Crystal; Case; Theory; Remark; Result
a free-standing (100) film of 8 cation layers cut from polar orthorhombic (Pca21) ZrO2; polar axis c, with 2 H2O taken up on each face per 26 Å² cell; PBEsol on r2SCAN+rVV10 geometries; the same calculation in r2SCAN+rVV10 missed its lab check; "surface energy per unit area (mean of both faces, relative to the crystal and free H2O at 0 K) -0.2 J m⁻²; E_ads per H2O on the clean slab (negative if exothermic) -1.330 eV"
vacuum-separated HfO2 (101) slab containing 8 cation planes and constructed from the non-centrosymmetric orthorhombic structure (space group Pca2_1); polar direction c, 36 Å² surface cell with 1 F⁻ attached to the positive face and 1 O exchanged for F on the negative face; r2SCAN on r2SCAN+rVV10 geometries; not checked against measurements; "surface energy per unit area (mean of both faces, relative to the crystal and free HF and H2O at 0 K) 1.1 J m⁻²; energy measured from bulk monoclinic (P21/c) and reservoirs of free HF and H2O at 0 K 382.7 meV per cation; ΔE_bulk of the parent phase relative to the m-phase (P21/c) 61.7 meV per cation; ΔE per added surface charge pair vs. the bare slab (HF consumed, H2O released, ΔE < 0 is favorable) -4.396 eV; vacuum level (VL) offset of the +P face with respect to the −P face -0.61 eV"